- free-standing (101) slab of polar orthorhombic (Pca21) ZrO2 with 8 cation layers, polar along c, added Cl⁻/H⁺ ion pairs at 1 per 37 Å² cell, anion on the positive face and cation on the negative: r2SCAN+rVV10 (remark: not checked against measurements) cation-plane spacing d(1–2), numbered inwards from the face at the positive end of the polarisation 1.641 Å, cation-plane spacing d(2–3), numbered inwards from the face at the positive end of the polarisation 1.895 Å, cation-plane spacing d(3–4), numbered inwards from the face at the positive end of the polarisation 1.768 Å, cation-plane spacing d(4–5), numbered inwards from the face at the positive end of the polarisation 1.873 Å, cation-plane spacing d(5–6), numbered inwards from the face at the positive end of the polarisation 1.787 Å, cation-plane spacing d(6–7), numbered inwards from the face at the positive end of the polarisation 1.925 Å